Simulation summary

A Mg substitutional on Ag (site 1 of 2) in hexagonal Ag$_{6}$InSb (#187) (on 1 of 18 sublattice sites) was studied in PET-OMAD-S (machine-learned potential), where its substitution energy equals -0.56 eV.